Calculated properties

compound & symmetry & system & method & remark & result \\
\hline
reaction Rh(Me-amd)(CO)$_2$* → Rh(CH$_3$NC(CH$_3$)NCH$_2$)(CO)$_2$* + H* on Rh(111) precovered with 7.6 CO per nm² & - & 1.57 nm² cell, Me-amd: N,N'-dimethylacetamidinate & RPBE//rev-vdW-DF2 & the top lies below the separated reactants or products & transition-state energy relative to that on the clean surface, both referenced to the gas phase 1.80 eV \\
an O vacancy with added H near the interface of amorphous ZrO2 on amorphous Al2O3 & - & 0.9 Å into the amorphous Al2O3 from interface 1 & HSE06 hybrid DFT & one site in one model; includes a wider rearrangement of the stack; a lower structure may be missing; the passivant doesn't stay bonded at the defect; a nearby site is lower; a lower state of another sort isn't counted; its depth differs with its charge; not checked against measurements & H binding energy with E$_F$ at the valence band edge of a-ZrO$_2$ (free-atom reference, positive = bound) 4.98 eV; binding energy E$_b$ referenced to an isolated H atom, positive for a bound state, for the Fermi level at the middle of the amorphous ZrO$_2$ band gap 2.45 eV \\
the product complex of the gas-phase silylation HfF4 + SiHCl3 → Hf(SiCl3)F3 + HF & - & singlet & ωB97X-D3(BJ) & - & r(H–F) for the bond made in the reaction 0.98 Å; Mayer bond order for the hydrogen–fluorine bond established in the course of the reaction 0.78 \\
non-crystalline In-Zn oxide of metal composition In:Zn = 2:1 & - & 15 O atoms (those within 4 Å of the defect) at an O vacancy with one H 2.7 Å away (charge -1; as H on metal; the missing O was bonded to 3 In and 1 Zn; the metals nearest to the vacant site are In at 1.5 Å, In at 2.1 Å, Zn at 2.2 Å, In at 2.4 Å and In at 3.7 Å) & r2SCAN meta-GGA & not checked against measurements; a learned potential made the glass; it may ionize in a larger cell; metals trap two of the electrons, and in HSE06 such forms are almost never as stable as charge +1; without the cell's charged background, about 0.2 eV higher per unit of positive charge & initial-state contribution to the mean oxygen 1s binding-energy shift from the same atoms in the absence of the defect -0.05 eV \\
amorphous In-Zn oxide (In:Zn = 1:1) & - & Zn atom (bonded to 4 O; 3.99 Å from the defect) at an O vacancy with one H 3.4 Å away (charge -1; as H on metal; the missing O was bonded to 3 In and 1 Zn; the metals nearest to the vacant site are Zn at 1.6 Å, In at 1.9 Å, In at 1.9 Å, In at 2.8 Å and In at 3.4 Å) & r2SCAN meta-GGA & not checked against measurements; a learned potential made the glass; it may ionize in a larger cell; metals trap two of the electrons, and in HSE06 such forms are almost never as stable as charge +1; without the cell's charged background, about 0.2 eV higher per unit of positive charge; with the core hole its sign may differ & initial-state contribution to the Zn 1s binding energy shift from the average over Zn atoms in the defect-free film 0.24 eV; initial-state Zn 1s core-level shift (CLS) from the same atom's binding energy in the pristine structure -0.05 eV \\
hafnium silicate (HfSiO$_4$) & No. 141 & Cu$_{\mathrm{Hf}}$ defect, charge -1, spin 1, about C2v symmetry, nucleus: Cu with 6 O at 1.99 to 2.18 Å, part of the defect and with the most spin & HSE06 hybrid DFT & transition-metal guests' couplings missed their lab check; much of the isotropic part may be the PAW potential's error; the orbital term is left out, and may be large & smallest-magnitude principal value of the ⁶³Cu hyperfine tensor -206 MHz; middle-magnitude principal ⁶³Cu HFCC -268 MHz; largest-magnitude principal ⁶³Cu HFCC -300 MHz; core spin-polarization contribution to A$_{iso}$(⁶³Cu) -169 MHz \\
wurtzite aluminum nitride & No. 186 & Be$_{\mathrm{Al}}$–Mg$_{\mathrm{Al}}$ complex, charge -1, spin 1/2, about Cs symmetry, nucleus: Al with 4 N at 1.87 to 1.92 Å, 2.79 Å from the atom with the most spin & PBEsol on HSE06 geometries & the isotropic part lacks core polarization & a$_{iso}$(²⁷Al) 0.82 MHz; ²⁷Al dipolar hyperfine coupling b (A$_∥$ = a$_{iso}$ + 2b) 0.41 MHz \\
Mg and Sn co-doped wurtzite GaN (16.7% and 16.7% of cation sites, respectively) & - & fully relaxed, one Ga$_{32}$Mg$_8$Sn$_8$N$_{48}$ SQS, uniform switching through the layered hexagonal (P6_3/mmc) structure & r2SCAN+rVV10 & - & transition-state cell volume normalized per cation site 23.41 Å^3; saddle-point c/a ratio 1.364; calculated E$_g$ (at the transition state) 0.97 eV \\
the reactant complex of the gas-phase ligand exchange NiCl2 + GeH4 → NiHCl + GeH3Cl & - & triplet & ωB97X-D3(BJ) & - & relative entropy at 298 K and 1 bar (vs. separated reactants) -103.1 J/(mol K); r(Ni–Ge) for the extra bond linking the two reactants 2.77 Å; bond order (Mayer) of the additional Ni···Ge bonding interaction between the reactants 0.25; net charge of the first reactant fragment from Hirshfeld population analysis -0.20 e; net spin population on the first reactant fragment 1.92 \\
niobium carbide (NbC) & No. 225 & B at a vacancy trap on the C sublattice & r2SCAN+rVV10 on rescaled r2SCAN geometries & not checked against measurements & base-10 logarithm of the number of vacancies per host atom needed to bind half of the boron atoms at 100 °C -45.0; base-10 logarithm of the number of vacancies per host atom needed to bind half of the boron atoms at 400 °C -24.7; base-10 logarithm of the number of vacancies per host atom needed to bind half of the boron atoms at 800 °C -15.3 \\
the reaction CH3OH* → CH2OH* + H* on Ru(10-15) precovered with 2.4 Me-amd per nm² & - & 1.69 nm² cell, Me-amd: N,N'-dimethylacetamidinate & optB88-vdW//rev-vdW-DF2 & the same calculation in rev-vdW-DF2 missed its lab check on clean surfaces' barriers & activation energy from the adsorbed reactant 0.75 eV; transition-state energy relative to the separately adsorbed products 0.84 eV \\
cyclo[C(CH$_3$)N(CH$_3$)SiHN(CH$_3$)] on the mixed Ni/Si-terminated (010) surface of NiSi (b < a < c setting) & - & - & rev-vdW-DF2 & this method missed its lab check & formation energy ΔE$_f$ with respect to gaseous CH$_4$, NH$_3$, SiH$_4$ and H$_2$ 1.98 eV \\
the aqueous equilibrium [TeO(OH)2(H2O)] + H2O2 ⇌ [Te(HO2)(OH)3] + H2O & - & ligand, in any protonation state: peroxide & r2SCAN-D4/SMD//B3LYP-D4 with no outer waters & not checked against measurements, and ωB97M-V/SMD's mean absolute error on binding constants is 9.3 log units & log10(K$_{eq}$) at T = 25 °C 1.2 \\
cluster of 3 Sb atoms on a single layer of 1T-SnS$_2$ & - & unreacted on the surface & r2SCAN+rVV10 & this method missed its lab check & E$_{upright}$/heaped − E$_{flat}$ 1.01 eV \\
(110)-oriented RuO$_2$ with a clean surface & - & etch step CH3Cl(g) → CH3 (on 1 Ru) + Cl (on 1 Ru) (CH3Cl breaking its C-Cl bond), 1.18 nm² surface cell & transition-state theory on r2SCAN+rVV10 & not checked against measurements; r2SCAN+rVV10's magnetism here may be an artefact & log10 of the reaction rate per free site (s⁻¹) from the gas at 1 Torr and 250 °C -1.2; log10 of the reaction rate per free site (s⁻¹) from the gas at 1 Torr and 600 °C -0.1; log10 of the unimolecular rate constant in s⁻¹ at 25 °C, adsorbed state to transition state -9.3; log10 of the unimolecular rate constant in s⁻¹ at 250 °C, adsorbed state to transition state -0.1; log10 of the unimolecular rate constant in s⁻¹ at 600 °C, adsorbed state to transition state 4.8 \\
surface reaction SiBrI$_3$(a) → SiBrI$_2$(a) + I(a) on the Si termination of HfSi(210) (unit cell axes b < c < a) & - & - & rev-vdW-DF2 & this method missed its lab check; it probably has a faster way to split; a reactant or product has no intact minimum & apparent activation energy relative to the gas-phase reactant -3.52 eV \\
gas-phase proton-transfer ligand exchange between MoOF4 and (CH3)2NNH2 forming MoO(CH3N(CH3)NH)F3 + HF & - & - & PW6B95-D3(BJ)//ωB97X-D3(BJ) & the same calculation in ωB97M-V missed its lab check on activation energies & enthalpy of activation at 298 K (singlet pathway, from separated reactants) -31.8 kJ mol⁻¹ \\
LiF (100) & - & ligand transfer F* + B(NMe2)3 → NMe2* + BF(NMe2)2, which hands NMe2 to a top Li atom (originally bonded to 5 F), 1.18 nm² surface cell & HSE06-D3(BJ)//r2SCAN+rVV10 & r2SCAN+rVV10 missed its lab check on barriers; a lower path may exist; a surface atom is also pulled from its site; the product has a lower form; the saddle may be that of another motion & overall energy barrier, desorption included (largest energy rise from any state to any later state) 3.83 eV \\
bixbyite indium oxide & No. 206 & Zr$_{\mathrm{In}}$–F$_{\mathrm{i}}$ complex, charge +1, spin 1/2, on the In site with 6 O at a mean 2.19 Å, about C1 symmetry, nucleus: Zr with 6 O at 2.08 to 2.19 Å and 1 F at 2.09 Å, part of the defect, 2.14 Å from the atom with the most spin & r2SCAN on HSE06 geometries & a lower, rearranged state exists & quadrupole interaction constant eQV_zz/h for zirconium-91 28.1 MHz; N↑ − N↓ in the atom's Voronoi cell -0.012 electrons \\
sphalerite-type GaN with Zn and W occupying 37.5% and 12.5% of the cation sublattice, respectively & - & fully relaxed, single Ga$_{24}$Zn$_{18}$W$_6$N$_{48}$ SQS & r2SCAN+rVV10 & - & effective coordination of Ga atoms 3.8; average bond length l$_{av}$ of Ga 1.938 Å; effective coordination of Zn atoms 3.6; average bond length l$_{av}$ of Zn 2.008 Å; effective coordination of W atoms 3.9; average bond length l$_{av}$ of W 1.870 Å \\
the fifth transition state in the aqueous cleavage of the Ge-O bond of GeF3-OSiH3 (a cluster model of SiGe's oxide) by acid hydrolysis with H3O⁺ & - & 3 further explicit waters, etchant at 1 mol/L, associative path; at this point: Ge-O breaks & ωB97M-V/SMD//B3LYP-D4 & - & Ge-O Wiberg bond order (bond to the leaving group) 0.07; q$_{IAO}$(central Ge) 1.90 e; IAO charge on the leaving O -0.88 e \\
zero-bias junction of FE HfO$_2$(001) (Pca2_1) with N-terminated HfN(111) on both sides & - & 8 cation planes thick, rock-salt HfN strained to fit the film, abrupt single-domain model, polarization counted from cubic fluorite, at the interface that the polarization points away from & r2SCAN+rVV10 & not checked against measurements; the electrode is strained by up to 5.8%; an electrode reconstructed; the film reconstructed here & film–electrode spacing, measured from the outermost cations to the first electrode plane 3.72 Å; buckling of the first electrode layer 2.45 Å; total Bader charge in the interface-side half of the electrode slab 2.57 e/nm²; Bader atomic charge averaged over the film's outermost O atoms -1.30 e; maximum protrusion of film oxygen beyond the film's outermost cations 1.65 Å \\
amorphous In-Zn oxide (In:Zn = 5:1) & - & O atom (neighbours In at 1.99 Å (which has 4 O), In at 2.15 Å (5 O), In at 2.21 Å (5 O); 1.94 Å from the defect) at an O vacancy (charge +2; the missing O was bonded to 3 In; nearest metals In at 1.9 Å, In at 2.0 Å, In at 2.2 Å, In at 3.7 Å and In at 3.9 Å) & r2SCAN meta-GGA & such values missed their lab check; a learned potential made the glass & ¹⁷O quadrupole coupling C_Q (eQV_zz/h) 6.65 MHz; EFG asymmetry parameter η 0.15 \\
GaN & P63mc & Ca on Ga's site at the threading edge (a-type) dislocation, Burgers vector 1/3⟨11-20⟩, line along [0001], glide plane (1-100), core structure: 8 ring, one defect per 10.4 Å of line & r2SCAN meta-GGA & - & nearest-neighbour distance of Ca in the bulk, charge state -1 2.22 Å; Lowdin charge of Ca, bulk defect in charge state -1 1.83 e \\